Calculated properties

A Zn atom (bonded to 4 O at 1.90 to 2.07 Å) in amorphous ternary oxide containing gallium and zinc in a mole ratio of 1 to 5 (melt-quench model no. 7, without defects) was studied in r2SCAN with semicore states (remark: such values missed their lab check; a learned potential made the glass), where its ⁶⁷Zn quadrupolar coupling constant C_Q equals 23.5 MHz. A Zn atom (bonded to 3 O at 1.87 to 1.96 Å) in amorphous Ga-Zn oxide (Ga:Zn = 1:2) (defect-free, quenched sample 5) was studied in r2SCAN with semicore states (remark: such values missed their lab check; a learned potential made the glass), where its ⁶⁷Zn quadrupolar coupling constant C_Q equals 50.4 MHz. Within LAK on r2SCAN geometries, a Zn atom (bonded to 3 O and 1 H; to 4 O without the defect; 1.69 Å from the defect) at an O vacancy holding two H (charge 0; as two H on metals; the missing O was bonded to 4 Zn; nearest metals Zn at 1.7 Å, Zn at 2.0 Å, Zn at 2.1 Å, Zn at 2.6 Å and In at 3.1 Å) in amorphous ternary oxide containing indium and zinc in a mole ratio of 1 to 5 (remark: such values missed their lab check; a learned potential made the glass; the sign means little, as η is near 1) is found to have a ⁶⁷Zn quadrupolar coupling constant C_Q of 28.9 MHz. Within HSE06 on r2SCAN geometries, a Zn atom (bonded to 4 O; 2.58 Å from the defect) at interstitial H (charge -1; as a hydroxyl; nearest metals Zn at 2.5 Å, Zn at 2.6 Å, Zn at 2.6 Å, Ga at 2.7 Å and In at 2.7 Å) in a-InGaZnO (In:Ga:Zn = 2:1:3) (remark: such values missed their lab check; a learned potential made the glass; it may ionize in a larger cell; metals trap two of the electrons, and in HSE06 such forms are almost never as stable as charge +1) is found to have a ⁶⁷Zn quadrupolar coupling constant C_Q of 26.8 MHz. A Zn atom (bonded to 4 O; 2.23 Å from the defect) at interstitial H (charge -1; as a hydroxyl; nearest metals Zn at 2.2 Å, Ga at 2.5 Å, Zn at 2.5 Å, Zn at 2.7 Å and Ga at 3.0 Å) in amorphous ternary oxide containing gallium and zinc in a mole ratio of 1 to 1 was studied in HSE06 on r2SCAN geometries (remark: such values missed their lab check; a learned potential made the glass; metals trap two of the electrons), where its ⁶⁷Zn quadrupolar coupling constant C_Q equals 18.8 MHz. Within r²SCAN, a Zn atom (bonded to 4 O; 2.55 Å from the defect) at interstitial H (charge -1; as H on metal; nearest metals Zn at 1.8 Å, Ga at 1.8 Å, Zn at 2.2 Å, Zn at 2.5 Å and Zn at 2.7 Å) in a-InGaZnO (In:Ga:Zn = 1:1:4) (remark: such values missed their lab check; a learned potential made the glass; usually not the lowest form at this charge; the sign means little, as η is near 1) is found to have a ⁶⁷Zn quadrupolar coupling constant C_Q of -24.1 MHz and a η (EFG) of 0.93. Within HSE06 on r2SCAN geometries, a Zn atom (bonded to 4 O; 3.90 Å from the defect) at an O vacancy (charge 0; the missing O was bonded to 2 Ga and 1 Zn; nearest metals Ga at 1.5 Å, Ga at 1.7 Å, Zn at 2.6 Å, Zn at 3.2 Å and Ga at 3.6 Å) in amorphous ternary oxide containing gallium and zinc in a mole ratio of 2 to 1 (remark: such values missed their lab check; a learned potential made the glass) is found to have a ⁶⁷Zn quadrupolar coupling constant C_Q of -13.5 MHz. Within r²SCAN, a Zn atom (bonded to 5 O; 3.82 Å from the defect) at interstitial H (charge -1; as H on metal; nearest metals Zn at 1.6 Å, Zn at 1.9 Å, In at 2.2 Å, Zn at 3.0 Å and Zn at 3.1 Å) in amorphous ternary oxide containing indium and zinc in a mole ratio of 1 to 3 (remark: such values missed their lab check; a learned potential made the glass; usually not the lowest form at this charge) is found to have a ⁶⁷Zn quadrupolar coupling constant C_Q of 17.5 MHz and a η (EFG) of 0.59.